DFT results

compound & case & theory & remark & result \\
\hline
amorphous Al2O3 with 7.2 OH per nm² & reaction O-H* + Mo(PhEt)2 → O-Mo(PhEt)(PhEt·H)* (Mo(PhEt)2 = bis(ethylbenzene)molybdenum) at a full inhibitor layer of acetylacetone (enol) (bound by Hacac + OH* → C5H7O2* + H2O; 3.6 per nm²), 1.11 nm² cell & r2SCAN+rVV10 & one patch of a glass that a learned potential made; the slab has a lower form & reacting H-C distance at the transition state 1.49 Å; reacting Mo-O distance at the transition state 2.36 Å; reacting O-H distance at the transition state 1.23 Å; reacting Mo-C distance at the transition state 2.98 Å \\
native oxide of Co metal (wurtzite CoO(0001) model, 5.7 bridging OH groups per nm²) & reaction [C5H7O2]* + HfCl4 → Cl* + [C5H7O2]HfCl3* at a full inhibitor layer of acetylacetone (enol) (bound by Hacac + OH* → C5H7O2* + H2O; 2.8 per nm²), supercell area 1.40 nm², p$_{gas}$ = 10 Pa & transition-state theory on r2SCAN+rVV10 & not checked against measurements; from a constrained structure, not a true saddle; other bonds change too; with estimated vibrations & log10 of the reverse rate constant in s⁻¹ (250 °C) 2.8 \\
OH-terminated α-cristobalite SiO$_2$(101) with 4.9 single Si-OH groups per nm² & band of the bend of OH bonded to Si (the lower in wavenumber of 2 such; one mode per cell) at the reacting site after the step O-SiH3* + H2O → O-SiH2(OH)* + H2 (earlier: SiH3(NiPr2) binds at O-H and loses NiPr2 as HNiPr2), A$_{cell}$ = 1.6 nm² & rev-vdW-DF2 & such values missed their lab check in r2SCAN+rVV10; the product may have lower forms & harmonic wavenumber 1012 cm-1 \\
polar orthorhombic (Pca21) Hf0.5Zr0.5O2 with Al on 6.25% of the cation sites, Ga on 6.25% of the cation sites and compensating vacancies on 3.12% of the O sites & stress-free, one quasi-random Hf14Zr14Al2Ga2O62 cell, single domain, axis 1 the long one and 3 along the polarization as counted from fluorite & DFT-PBEsol & not checked against measurements; the polar phase is strongly distorted & elastic constant C11 301 GPa; elastic constant C22 350 GPa; elastic constant C33 351 GPa; elastic constant C23 124 GPa; elastic constant C13 91 GPa; elastic constant C12 120 GPa \\
CH$_4$ surface species on a CoSi$_2$(111) slab with silicon termination & - & optB88-vdW//rev-vdW-DF2 & the same calculation in rev-vdW-DF2 missed its lab check on binding energies & harmonic free energy of adsorption at 10 Pa (200 °C) 0.60 eV; harmonic free energy of adsorption at 10 Pa (300 °C) 0.74 eV; harmonic free energy of adsorption at 10 Pa (400 °C) 0.88 eV \\
gas-phase dissociative electron attachment e⁻ + SiCl2(SMe) → SiCl2⁻ + SMe & - & r2SCAN-D4//ωB97X-D3(BJ) & not checked against measurements & thermochemical threshold energy at 0 K 0.80 eV \\
gas-phase dissociative ionization e⁻ + Mo(EtCp)H2 → Mo(EtCp)H + H⁺ + 2 e⁻ & - & PBE0-D3(BJ)//ωB97X-D3(BJ) & not checked against measurements; a ground state's spin is unsure & thermochemical threshold energy at 0 K 16.39 eV \\
Si(100)-(2×1) with two Cl atoms per dimer, one at each end & F atom (in F4Hf; bonded to Hf; one of 3 alike) of reacted HfF4 (turned into ClF4Hf (with Cl from the slab, on Si)), adsorbed at an areal density of 0.85/nm² & PBEsol ΔSCF on r2SCAN+rVV10 geometries & its lab check passed, but had no case like this; other products may be lower & core-level F 1s binding energy (from the vacuum level of the adsorbate-free surface, calibrated to one measured line) 690.25 eV \\
amorphous TiO2 with 4.1 OH per nm² & reaction O-H* + MoO2Cl2 → O-MoO2Cl* + HCl at a full inhibitor layer of butanethiol (bound by BuSH + OH* → C4H9S* + H2O; 2.7 per nm²), 1.46 nm² cell, gas at 10 Pa & transition-state theory on ωB97M-V//r2SCAN+rVV10 & not checked against measurements; an unconfirmed saddle; one patch of a glass that a learned potential made; with estimated vibrations & Arrhenius activation energy of the reaction from the adsorbed state (400 °C) 0.80 eV; log10 of the rate constant of the reaction from the adsorbed state in s⁻¹ (400 °C) 7.2; log10 of the reverse rate constant in s⁻¹ (400 °C) 12.0; log10 of the reaction probability per collision (400 °C) -0.7 \\
gas-phase dissociation StBu → tBu + S & parent molecule: tert-butanethiyl radical & r2SCAN-D4//ωB97X-D3(BJ) & not checked against measurements & bond dissociation energy at 0 K 2.81 eV \\
dissociation of adsorbed CH$_3$C(CH$_3$)(O)N into adsorbed CH$_3$C(CH$_3$)O and N on Cu(111) & - & harmonic transition-state theory on optB88-vdW//rev-vdW-DF2 & the same calculation in rev-vdW-DF2 missed its lab check on barriers & log10 of the forward rate constant in s⁻¹ (200 °C) 6.7; log10 of the forward rate constant in s⁻¹ (300 °C) 8.0; log10 of the forward rate constant in s⁻¹ (400 °C) 8.9; log10 of the backward rate constant in s⁻¹ (300 °C, per site at unit coverages) 11.7 \\
Si-Si scission by H2O(l) (Si model cluster: Si(SiH$_3$)(OH)$_2$-SiH$_3$) & +3 explicit H2O, pure H2O, direct, no adduct & r2SCAN-D4/SMD//B3LYP-D4 & this method missed its lab check; the change with temperature is unreliable & log10 of the Eyring rate per bond in s⁻¹ (80 °C, in pure water) -0.1; log10 of the Eyring rate per bond in s⁻¹ (160 °C, in pure water) 0.7 \\